{"compound": "orthorhombic Ni5Au8Ag2 intermetallic", "space_group": "Pnnm", "method": "DFT (PBE)", "maximum atom-resolved spin moment [μB]": 0.030}
{"compound": "monoclinic sodium manganese oxide Na2MnO3", "space_group": "C2/m", "method": "DFT (PBE)", "remark": "not the ground state", "maximum atom-resolved spin moment [μB]": 2.801}
{"compound": "monoclinic sodium manganese nickel oxide Na5Mn2Ni5O12", "space_group": "C2", "method": "PBE+U", "maximum atom-resolved spin moment [μB]": 3.260}
{"compound": "rhombohedral Mn2ZrGeO6", "space_group": "R3", "method": "DFT (PBEsol)", "maximum atom-resolved spin moment [μB]": 4.322}
{"compound": "orthorhombic potassium silver vanadium oxide KAgV3O7", "space_group": "Fmmm", "method": "DFT (r2SCAN)", "maximum atom-resolved spin moment [μB]": 1.130}
{"compound": "manganese bismuth telluride MnBi2Te4", "system": "2D sheet, biaxial strain ε_∥ = +3%", "method": "RPBE", "maximum atom-resolved spin moment [μB]": 4.172}
{"compound": "ordered VSe1.5Te0.5", "system": "2D sheet", "method": "hybrid DFT (HSE06)", "maximum atom-resolved spin moment [μB]": 1.396}
{"compound": "orthorhombic bismuth cobalt aluminum oxide Bi2CoAlO6", "space_group": "Pmm2", "method": "LDA+U", "remark": "not the ground state", "maximum atom-resolved spin moment [μB]": 2.974}
{"compound": "monoclinic scandium bismuth iron oxide Sc2BiFeO6", "space_group": "Cm", "method": "LAK", "maximum atom-resolved spin moment [μB]": 4.032}
{"compound": "orthorhombic potassium iron titanium fluoride KFeTiF6", "space_group": "Imma", "method": "DFT (r2SCAN)", "maximum atom-resolved spin moment [μB]": 3.720}
{"compound": "hexagonal magnesium chromium gallium oxide Mg2CrGaO5", "space_group": "P63/mmc", "method": "DFT (r2SCAN)", "maximum atom-resolved spin moment [μB]": 3.000}
{"compound": "cubic Mn24Co4Al intermetallic", "space_group": "I-43m", "method": "DFT (PBE)", "maximum atom-resolved spin moment [μB]": 1.030}